Computed values

At the ωB97M-V//ωB97X-D3(BJ) level, gaseous Ni(EtCp)2 (name: bis(ethylcyclopentadienyl)nickel) shows a Ni(3d) character of the attached electron's orbital in the anion's rearranged structure of 70 %, a C(2p) character of the attached electron's orbital in the anion's rearranged structure of 21 %, a Ni(4s) character of the attached electron's orbital in the anion's rearranged structure of 8 % and an excess-electron orbital RMS radius, rearranged anion of 1.6 Å.